According to hybrid DFT (HSE06), Fe(i) in zinc-blende Si0.5Ge0.5 (an ordered alloy, charge +1, spin 3/2, about C3v symmetry, nucleus: Ge with 4 Si at 2.40 to 2.44 Å and 1 Fe at 2.84 Å, 2.84 Å from the atom with the most spin, mean of 3 alike) (remark: the isotropic part lacks core polarization) has a principal HFCC A(⁷³Ge), smallest in magnitude of -2.30 MHz, an intermediate-magnitude principal value of the ⁷³Ge hyperfine tensor of -2.95 MHz and a principal ⁷³Ge HFCC of greatest magnitude of -3.01 MHz.